Calculated properties

Al (aluminum) (space group Fm-3m, #225), Ru–Ru solute pair (both atoms on Al lattice sites), 108-site cell, d_pair = 4.03 Å, site-to-site distance 3.99 Å, 4 host neighbors in common
functional: DFT-r2SCAN
remark: this method missed its lab check on indium's pairs in Cu and Ag; the interaction reaches far, so further shells and periodic images may matter; may not be converged with the k-mesh
binding energy E_b (positive values indicate an attractive interaction): 0.015 eV

Cu (space group Fm-3m), Ag-F pair (Ag on Cu's site and F on Cu's site), 108-site supercell, 2.80 Å apart, on lattice sites 2.53 Å apart, sharing no host neighbours
functional: PBEsol on rescaled r2SCAN geometries
remark: the same calculation in r2SCAN missed its lab check on indium's pairs in Cu and Ag
binding energy E_b (positive values indicate an attractive interaction): 0.159 eV

1H-TaS2 monolayer, free-standing, with one top-side S point vacancy and one W atom
functional: rev-vdW-DF2
remark: the same calculation in r2SCAN+rVV10 missed its lab check
E_sheet + E_free atom − E_sheet+atom at the most stable site: 6.12 eV
energy of the transition state for crossing the sheet, with the free atom as zero: -4.20 eV
energy change on moving one W atom from the bulk to its most stable site: 2.61 eV
E_f of the penetration transition state (μ_W = bulk W): 4.53 eV
ΔE at the most stable site, relative to an adatom on the defect-free sheet: 0.14 eV
transition-state energy for passing through the sheet, relative to an adatom on the pristine sheet: 2.06 eV

one Ta atom on free-standing monolayer 1H-NbS2 with two S vacancies, one in each face and as close as they can be
functional: RPBE on rev-vdW-DF2 geometries
remark: the same calculation in r2SCAN+rVV10 missed its lab check; includes a lasting relaxation of the sheet
E_sheet + E_free atom − E_sheet+atom at the most stable site: 6.96 eV
energy of the transition state for crossing the sheet, with the free atom as zero: -5.40 eV
ΔE at the most stable site, relative to an adatom on the defect-free sheet: 0.01 eV
transition-state energy for passing through the sheet, relative to an adatom on the pristine sheet: 1.58 eV